First-principles data

Task: estimate the DFT-r2SCAN result for the (100) surface of Si2CGe [Pmn21] (10.0 Å film).
Answer: electron affinity 4.52 eV